Crystal, Space group, Case, Functional, Remark, Isotropic hyperfine interaction with the ²⁹Si nucleus [MHz], ²⁹Si dipolar hyperfine coupling T (A∥ = a_iso + 2T) [MHz]
β-silicon nitride, P6₃/m, "Al_Si, charge 0, spin 1/2, about Cs symmetry, nucleus: Si with 4 N at 1.69 to 1.76 Å, 3.45 Å from the atom with the most spin, mean of 2 alike", HSE06, the isotropic part lacks core polarization, 4.79, -0.41
4H-silicon carbide, P6₃mc, "V_C-V_C complex, 4H polytype, charge -1, spin 1/2, on the quasi-cubic site of C and the quasi-cubic site of C, about C1 symmetry, nucleus: Si with 2 C at 2.14 to 2.16 Å and 3 Si at 2.33 to 2.45 Å, 3.91 Å from the atom with the most spin", r2SCAN on HSE06 geometries, the isotropic part lacks core polarization, -77.1, -1.50
c-silicon, -, "interstitial vanadium atom, charge 0, spin 5/2, about Td symmetry, nucleus: Si with 4 Si at 2.35 to 2.36 Å, 5.95 Å from the atom with the most spin, mean of 12 alike", r2SCAN on HSE06 geometries, the ground state is unsure; the isotropic part lacks core polarization, -4.27, -0.17
α-quartz silica, P3₂21, "Nᵢ, charge 0, spin 1/2, about C1 symmetry, nucleus: Si with 4 O at 1.61 Å, 3.73 Å from the atom with the most spin", HSE06, the isotropic part lacks core polarization, -0.99, -0.27